Crystal & System & Functional & Remark & Result \\
\hline
2H-MoS$_2$ & substitutional Nb impurity at the Mo site adjacent to a substitutional N impurity at the S site, 2H polytype, at the measured lattice, charge 0, Cs symmetry, atom: the defect's N, with 2 Mo and 1 Nb as neighbours & r²SCAN & - & largest eigenvalue of the on-site force-constant matrix (all other atoms held fixed) 17.2 eV/Å²; on-site force constant along the intermediate principal axis (all other atoms fixed) 16.3 eV/Å²; on-site force constant along the softest direction (all other atoms fixed) 14.6 eV/Å² \\
process GeHF$_2$(g) + e⁻ → GeHF(g) + F⁺(g) + 2e⁻ & - & B2GP-PLYP-D3(BJ)//ωB97X-D3(BJ) & not checked against measurements & thermochemical threshold at 0 K 21.22 eV \\
CH$_3$CCH* → CH$_2$CCH* + H* on W(110) & - & optB88-vdW//rev-vdW-DF2 & not checked against measurements & reaction energy relative to isolated adsorbed species, without coadsorbate interactions 0.15 eV \\
reaction MoCp2* → Mo(Cp)* + (Cp)* on Mo(110) & - & RPBE//rev-vdW-DF2 & this method puts whole depositions too far uphill & reaction energy relative to isolated adsorbed species, without coadsorbate interactions 0.15 eV \\